Computed values

* InAl2NAs2 [P3m1], (11-20) surface, 9.6 Å film: r²SCAN theoretical band gap 0.90 eV
* GaAl$_{4}$BN$_{6}$ [P3]: HSE06 theoretical largest energy gap near the Fermi level 5.377 eV, theoretical energy of the lowest unoccupied state relative to the highest occupied state 5.377 eV
* Ta2WVS8 [P-6m2], Nb substituting for Ta, 1 in 6: r2SCAN+D3(BJ) energy of substitution -0.01 eV
* K6Fe2O5 [Cm]: HSE06 lattice parameter a 6.871 Å, cell length b 11.47 Å, lattice parameter c 6.690 Å
* MgPtPdAu [Pmmm], neutral Pd antisite on the Pt site, 32-atom host supercell: HSE06 electronic DOS in a window of about ±0.4 eV centered on the Fermi energy 0.365 states/eV per atom
* (110)-oriented FeRh$_{2}$In surface [Fm-3m], t$_{film}$ = 8.7 Å: r2SCAN+rVV10 (remark: doubtful: it includes the strain energy of another functional's geometry) surface energy 1.94 J m⁻²
* (10-10)-oriented RhGe$_{4}$ surface [P3$_{1}$21], t$_{film}$ = 14.3 Å: WC electronic DOS in a window of about ±0.2 eV centered on the Fermi energy 0.326 states/eV per atom
* RhInBi [F-43m], (110) surface, 16.0 Å film: MACE-MPA-0 (machine-learned potential) surface energy 0.58 J m⁻²
* (11-20)-oriented BaHfAs$_{2}$ surface [R-3m], t$_{film}$ = 4.0 Å: HISS+SOC ionization potential (IP) 4.39 eV
* Ba$_{2}$SH$_{2}$ [P-3m1]: r²SCAN volume per atom 25.9 Å³/atom
* Sb2AsS2 [C2/m], sheet, 3 layers: HISS+SOC theoretical minimum direct band gap 1.316 eV
* K$_{2}$CuP [Cmcm], neutral P antisite on the Cu site, 32-atom cell, μ$_{i}$ = μ$_{i}$(pure element): rev-vdW-DF2 (remark: doubtful: it includes the strain energy of another functional's geometry) defect formation energy 0.57 eV
* AgBi2S3Cl [P21/m], (010) surface, 6.0 Å film: LAK electron affinity (EA) 4.29 eV
* WGe$_{2}$ [I4/mmm], substitutional Pd impurity at the W site, 1/9 substitution: GGA-PBEsol electronic DOS in a window of about ±0.4 eV centered on the Fermi energy 0.272 states/eV per atom
* (010)-oriented HNiOCl surface [R3m], t$_{film}$ = 6.5 Å: GGA-PBEsol (remark: doubtful: the result may have an error that comes from the set-up or the analysis) maximum local spin moment 1.533 Bohr magnetons
* Rh$_{2}$PdSi$_{2}$ [P4/mbm], neutral Si antisite on the Rh site, 30-atom host supercell: GGA-PBEsol (remark: doubtful: the result may have an error that comes from the set-up or the analysis) mean outward NN displacement Δr around the defect 0.012 Å
* (010)-oriented Sc$_{2}$S$_{2}$Te surface [Immm], t$_{film}$ = 7.6 Å: r²SCAN ionization potential (IP) 5.59 eV
* As2S5 [C2/c], Se substituting for S (site 2 of 3), 1 in 20: r2SCAN+D3(BJ) energy of substitution 0.12 eV
* Co$_{2}$Cu$_{2}$Al$_{3}$ [I4mm], neutral Cu antisite on the Al site (next to 5 Al, 5 Co and 4 Cu), 35-atom host supercell: r²SCAN electronic DOS in a window of about ±0.4 eV centered on the Fermi energy 0.531 states/eV per atom, spin polarization near E$_{F}$ -19.34 %, net spin magnetization integrated over the cell 5.181 Bohr magnetons, maximum local spin moment 1.015 Bohr magnetons
* La$_{2}$Rh$_{2}$Zn, (001)-oriented film, thickness ≈ 12 Å, indices referred to the ordered cell: HSE06 theoretical band gap 0.00 eV
* CoTe [P4/nmm], 2D sheet, 4-layer: r2SCAN+rVV10 WF 4.24 eV
* Hf$_{2}$ZrNi [P4/mmm], substitutional Pd impurity at the Ni site, 1/8 substitution: HSEsol electronic DOS in a window of about ±0.4 eV centered on the Fermi energy 0.721 states/eV per atom
* PtCoCu$_{2}$ [I-4m2]: GGA-PBEsol density 13.01 g cm⁻³, mean nearest-neighbour distance 2.575 Å, mean Cu–neighbor distance (12 nearest neighbors) 2.581 Å, mean Co–neighbor distance (12 nearest neighbors) 2.581 Å
* FeAuSb4 [P21/c], (010) surface, 12.8 Å film: HSE12 (remark: doubtful) WF 4.14 eV
* RaAs$_{3}$ [C2/m], substitutional K impurity at the Ra site, 1/8 substitution: GGA-PBEsol electronic DOS in a window of about ±0.4 eV centered on the Fermi energy 0.139 states/eV per atom
* Ti$_{5}$Si$_{3}$ [P6$_{3}$/mcm], substitutional Pt impurity at the Si site, 1/12 substitution: PET-OMAD-S (machine-learned potential) energy of substitution 0.63 eV
* La6AsP2Te3 [P-1]: r²SCAN lattice parameter a 4.398 Å, cell length b 9.021 Å, lattice parameter c 10.04 Å
* MgPbSnS$_{3}$ [P3m1], substitutional Al impurity at the Sn site (site 1 of 2), 1/8 substitution: HSE06 theoretical largest energy gap near the Fermi level 0.812 eV, theoretical energy of the lowest unoccupied state relative to the highest occupied state 0.000 eV
* (11-20)-oriented SrBeAsH surface [P3m1], t$_{film}$ = 7.9 Å: HSE06 surface energy 0.78 J m⁻²
* TaWMo2Ru2Pt2 [Cmmm]: r²SCAN volume per atom 15.1 Å³/atom
* (001)-oriented Ta$_{2}$WMo$_{8}$ surface [C2/m], t$_{film}$ = 6.8 Å: HSE06 theoretical band gap 0.00 eV
* CuHg$_{2}$GaTe$_{4}$ [I-42m]: TM theoretical band gap 0.00 eV